DFT results

At the LDA (VWN) level, KTiH3 (Pm-3m, #221) (remark: not the ground state) shows a maximum atom-resolved spin moment of 1.289 μB.
At the r²SCAN level, RuNiAl2 (P4/mmm, #123) (+3% biaxial strain in the (001) plane) shows a V/N of 13.1 Å^3/atom.